DFT results

HSE06 on r2SCAN geometries gives an O atom (bonded to 1 Ga and 3 Zn; 3.18 Å from the defect) at an O vacancy (charge +2; the missing O was bonded to 1 In, 1 Ga and 2 Zn; nearest metals In at 2.4 Å, Zn at 2.4 Å, Ga at 2.6 Å, Zn at 3.0 Å and Zn at 3.2 Å) in amorphous InGaZnO4 (cooled at 270 K/ps) (remark: such values missed their lab check; a learned potential made the glass) a ¹⁷O QCC (C_Q) of 2.43 MHz.